Compound; Space group; System; Functional; Remark; Result
Q³ α-cristobalite SiO2(101) surface (4.9 SiOH nm⁻²); -; "band of the C-C stretch of CH2 bonded to two C (mixed with the rock of CH2 bonded to two C; wag of CH2 bonded to two C; the highest in wavenumber of 4 such; one mode per cell) at the reacting site after the step O-H* + Ir(EtCp)(cod) → O-Ir(cod)* + EtCpH (cod = 1,5-cyclooctadiene), in-plane cell area of 1.6 nm²"; rev-vdW-DF2; "such values missed their lab check in r2SCAN+rVV10; the product may have lower forms"; harm. freq. 1073 1/cm
bare Ir(111) surface; -; band of the Ir-C stretch of CH3 bonded to Ir (one mode per cell) at the reacting site after the step GaMe3 → GaMe2* + Me*, in-plane cell area of 1.0 nm²; GGA-PBEsol; "such values missed their lab check in r2SCAN+rVV10; the product may have lower forms"; harm. freq. 507 1/cm
cubic gallium(III) phosphide; -; pair made of a Ga-site vacancy and Si replacing Ga (VGa–SiGa), charge 0, Cs symmetry, local vibrational mode: the 4th highest of 4, mostly of atoms other than the defect's Si, in a phonon gap; r²SCAN; "its lab check passed, but had no case like this; the ground state's spin is unsure; a nearby empty level may soften the modes too much"; "harm. freq. 276 1/cm; harmonic LVM frequency ω with ³⁰Si instead of ²⁸Si as the defect Si atom 275 1/cm"
InGaZnO4 (amorphous, surface OH: 6.9 nm⁻²); -; band of the O-H stretch of OH bonded to Ga (one mode per cell) at the reacting site after the step O-H* + O-AlCl2* → (O)2AlCl* + HCl (earlier: AlCl3 monomer binds at O-H and loses Cl as HCl), in-plane cell area of 1.2 nm²; GGA-PBEsol; "such values missed their lab check in r2SCAN+rVV10; one small patch, and a learned potential made the glass; other bonds also changed, which the equation doesn't show; the product may have lower forms"; harm. freq. 3724 1/cm
4H-silicon carbide; P63mc; pair made of Mg replacing Si and Cl replacing C (MgSi–ClC), 4H polytype, charge 0, C1 symmetry, local vibrational mode: the only one, mostly of atoms other than the defect's Mg; HSE06 at r²SCAN's lattice; may lie within the host's longitudinal optical band; harm. freq. 977 1/cm
ferroelectric orthorhombic hafnium dioxide; -; pair made of La replacing Hf and C replacing O (LaHf–CO), charge -1, at a 4-fold site of O, C1 symmetry, local vibrational mode: the only one, an asymmetric Hf-C-Hf stretch; r²SCAN; its lab check passed, but had no case like this; "harm. freq. 879 1/cm; harmonic frequency with ¹³C substituted for ¹²C at the defect C atom 850 1/cm"
O/Ru(0001) at θ = 1/4 ML, hcp hollow sites, (2×2); -; "band of the C-H stretch of CH bonded to two C and Pt (the lower in wavenumber of 2 such; one mode per cell) at the reacting site after the step Pt(MeCp)Me3 → Pt(MeCp)Me2* + Me*, in-plane cell area of 1.0 nm²"; r²SCAN+rVV10; "such values missed their lab check in r2SCAN+rVV10; the product may have lower forms"; "harm. freq. 3001 1/cm; fundamental frequency in the Morse oscillator model 2852 1/cm; harmonic wavenumber after deuteration (H → D) 2223 1/cm"
α-Al2O3(0001) (hydroxylated, bridging OH: 15.3 nm⁻²); -; "band of the bend of OH bonded to two Al (the 3rd highest in wavenumber of 3 such; 4 modes per cell) at the reacting site after the step O-H* + (O)2HfCl2* → (O)3HfCl* + HCl (earlier: HfCl4 binds at O-H and loses Cl as HCl, then the grafted group loses Cl as HCl to another O-H), in-plane cell area of 1.4 nm²"; r²SCAN+rVV10; "such values missed their lab check in r2SCAN+rVV10; the product may have lower forms; less sure, as it couples to atoms that were held"; intensity-weighted mean harmonic frequency 763 1/cm
(0001) face of beta-Si3N4 carrying 6.0 NH2 sites and 6.0 NH sites per nm²; -; band of the Si-N stretch of NH2 bonded to Mo and Si (one mode per cell) at the reacting site after the step Mo(CO)6 → Mo(CO)5* + CO, in-plane cell area of 1.5 nm²; GGA-PBEsol; "such values missed their lab check in r2SCAN+rVV10; the product may have lower forms"; harm. freq. 774 1/cm
otherwise H-covered Si(110); -; "band of the rock of SiH3 bonded to Si (mixed with the motion of the slab's own bonds; 2 modes per cell) at the reacting site after the step SiH3CH3(g) → SiH3* + CH3* (at two bonded surface atoms (bare Si and bare Si)), 1.3 nm² cell"; rev-vdW-DF2; the product may have lower forms; intensity-weighted mean harmonic frequency 511 1/cm
CaF2; Fm-3m; vacancy of F next to interstitial H, charge 0, Td symmetry, local vibrational mode: the only one, 3-fold degenerate; RPBE at r²SCAN's lattice; the H fills the vacancy; harm. freq. 964 1/cm
bare Al(111) surface; -; "band of the Al-Cl stretch of Cl bonded to Al and Mo (mixed with the motion of the slab's own bonds; the lower in wavenumber of 2 such; 2 modes per cell) at the reacting site after the step MoCl4* → MoCl3* + Cl* (earlier: MoCl5 dissociates at its bond to Cl), in-plane cell area of 1.1 nm²"; GGA-PBEsol; "such values missed their lab check in r2SCAN+rVV10; the product may have lower forms"; intensity-weighted mean harmonic frequency 366 1/cm
bare Ge(100), with buckled dimers (p(2×2)); -; "band of the antisymmetric C-H stretch of CH3 bonded to N (the lower in wavenumber of 2 such; one mode per cell) at the reacting site after the step Hf(NEtMe)4 → Hf(NEtMe)3* + NEtMe*, 1.3 nm² cell"; GGA-PBEsol; "another conformer than in r2SCAN+rVV10; the product may have lower forms"; harm. freq. 2909 1/cm
bare Mo(110) surface; -; "band of the C-H stretch of CH3 bonded to C (the lower in wavenumber of 2 such; one mode per cell) at the reacting site before the step Et* → CH2=CH2* + H* (earlier: Et is adsorbed alone), in-plane cell area of 1.1 nm²"; r²SCAN+rVV10; such values missed their lab check in r2SCAN+rVV10; "harm. freq. 2346 1/cm; fundamental frequency in the Morse oscillator model 2214 1/cm; harmonic wavenumber after deuteration (H → D) 1713 1/cm"
wurtzite gallium(III) nitride; -; pair made of Si replacing Ga and Cd replacing Ga (SiGa–CdGa), charge 0, C1 symmetry, local vibrational mode: the 2nd highest of 10 found about its light atoms, mainly a stretch of N-Si; r²SCAN; "the defect has a further local mode, which wasn't calculated; may lie within the host's longitudinal optical band"; "harm. freq. 783 1/cm; harmonic LVM frequency ω with ³⁰Si instead of ²⁸Si as the defect Si atom 779 1/cm; harmonic wavenumber after ¹⁴N → ¹⁵N isotope substitution at an N site 1.78 Å from the defect Si atom 767 1/cm"
monoclinic zirconium oxide; -; pair made of Si replacing Zr and Al replacing Zr (SiZr–AlZr), charge -1, C1 symmetry, local vibrational mode: the 3rd highest of 3; r²SCAN; "its lab check passed, but had no case like this; may lie within the host's longitudinal optical band"; "harm. freq. 853 1/cm; harmonic vibrational frequency (72-site supercell, single k-point) 858 1/cm; harmonic LVM frequency ω with ³⁰Si instead of ²⁸Si as the defect Si atom 847 1/cm"